Calculated properties

Formula, Symmetry, Case, Theory, Remark, E_form [eV]
Sn3HfO8, No. 3, "neutral hydrogen interstitial defect (H_i), 24-atom supercell, referenced to the pure elements", PBEsol, -, 0.89
CuIrCa4, No. 15, "neutral antisite calcium on the copper sublattice (CaCu), 24-atom supercell, referenced to the pure elements", HSE06, doubtful: it includes the strain energy of another functional's geometry, 1.97
AgKCsSb, No. 40, "neutral antisite silver on the potassium sublattice (AgK), 32-atom supercell, referenced to the pure elements", MACE-MPA-0+D3(BJ) (machine-learned potential), -, 1.81
Ba2YAg3Bi4, P-4m2, "neutral Ba vacancy, 30-atom cell, from the pure elements", HSE06, doubtful: it includes the strain energy of another functional's geometry, 2.30
BaCaIrGa, R3m, "neutral Ga-on-Ir antisite, 28-atom cell, from the pure elements", r2SCAN, -, 0.37
KBaHgSb, F-43m, "neutral Ba vacancy, 32-atom cell, from the pure elements", PBEsol+D3(BJ), doubtful: it includes the strain energy of another functional's geometry, 3.81
Nb3Se5, No. 1, "neutral vacant selenium site (VSe) (site 7 of 10), 48-atom supercell, Nb-rich conditions", HSE06, doubtful: it includes the strain energy of another functional's geometry, 1.66
HfCuKS3, No. 63, "neutral antisite copper on the hafnium sublattice (CuHf), 36-atom supercell, referenced to the pure elements", PBEsol, doubtful, 6.20